formula  system  method  remark  result
hydroxylated α-cristobalite SiO2(101) (4.9 single silanols/nm²)  reaction O-H* + HfCl4 → O-HfCl3* + HCl at a full inhibitor layer of (dimethylamino)trimethylsilane (bound by SiMe3(NMe2) + H* → SiC3H9* + C2H7N; 2.5 per nm²), 1.63 nm² of surface per supercell  r2SCAN+rVV10  not checked against measurements  ΔE_rxn (separated reactants → adsorbed products) 0.29 eV; reaction energy including product desorption, relative to the separated reactants 0.54 eV
amorphous HfO2 surface with an OH density of 6.7 nm⁻²  reaction O-H* + HfCl4 → O-HfCl3* + HCl at a full inhibitor layer of FC6H4NH2 (bound by FC6H4NH2 + OH* → C6H5NF* + H2O; 3.3 per nm²), 1.19 nm² of surface per supercell  ωB97M-V//r2SCAN+rVV10  not checked against measurements; one patch of a glass that a learned potential made  reaction energy including product desorption, relative to the separated reactants -0.66 eV
bare TiN(100) surface  reaction SiC3H9* + Cl* → SiC2H6Cl* + CH3* at a full inhibitor layer of chlorotrimethylsilane (bound by SiMe3Cl → SiC3H9* + Cl*; 2.2 per nm²), 1.78 nm² of surface per supercell  optB88-vdW//r2SCAN+rVV10  r2SCAN+rVV10 missed its lab check on layers' densities and losses; the products may lie far above their lowest places  reaction energy with products adsorbed 0.51 eV
bare Cu(110)  reaction HfCl4 → HfCl3* + Cl* at a full inhibitor layer of (dimethylamino)trimethylsilane (bound by SiMe3(NMe2) → SiC5H14N* + ½ H2; 1.9 per nm²), 1.08 nm² cell  r2SCAN+rVV10  not checked against measurements; a product has no bond to the surface, and might desorb; the inhibitors move aside, over an unknown barrier  ΔE_rxn (separated reactants → adsorbed products) -0.90 eV
Ru(0001) (clean surface)  reaction Ru(tmm)(CO)3 → C7H5O3Ru* + H* (by C-H scission; Ru(tmm)(CO)3 = tricarbonyl(trimethylenemethane)ruthenium) at a full inhibitor layer of (dimethylamino)dimethyl(octyl)silane (bound by SiMe2(nOct)(NMe2) → SiC12H28N* + ½ H2; 1.9 per nm²), 1.57 nm² of surface per supercell  optB88-vdW//r2SCAN+rVV10  not checked against measurements; no path to this product was searched  ΔE_rxn (separated reactants → adsorbed products) -0.71 eV
2×1 reconstruction of the Si0.5Ge0.5 (100) surface terminated with one hydrogen per dimerized atom  reaction Ge-H* + Si3H8 → Ge-SiH3* + SiH3(SiH3), 1.22 nm² of surface per supercell  HSE06-D3(BJ)//r2SCAN+rVV10  not checked against measurements; one random arrangement of the alloy  ΔE_rxn (separated reactants → adsorbed products) -0.80 eV; reaction energy including product desorption, relative to the separated reactants -0.43 eV; desorption energy of the gaseous by-product 0.37 eV
β-Si3N4(0001) with 6.0 OH and 6.0 NH per nm², carrying the product of O-H* + RuCp2 → O-Ru(C5H5)* + CpH  reaction Ru(C5H5)* + H2 → RuH* + CpH, 1.50 nm² of surface per supercell  optB88-vdW//r2SCAN+rVV10  not checked against measurements; the slab has a lower form  reaction energy including product desorption, relative to the separated reactants 2.71 eV
W(110) (clean surface)  reaction Si2Cl6 → Si(SiCl3)Cl2* + Cl* at a full inhibitor layer of butanethiol (bound by BuSH → C4H9S* + ½ H2; 6.1 per nm²), less one molecule per cell,, 1.48 nm² of surface per supercell  rev-vdW-DF2//r2SCAN+rVV10  not checked against measurements; other bonds change too; the reference layer relaxed to a lower form  ΔE_rxn (separated reactants → adsorbed products) -0.26 eV
amorphous MoO3 with 4.1 OH per nm² (a model of molybdenum's native oxide)  reaction O-H* + MoO2Cl2 → O-MoO2Cl* + HCl at a full inhibitor layer of ethanol (bound by EtOH + OH* → C2H5O* + H2O; 3.4 per nm²), 1.46 nm² cell  optB88-vdW//r2SCAN+rVV10  not checked against measurements; one patch of a glass that a learned potential made  ΔE_rxn (separated reactants → adsorbed products) -0.10 eV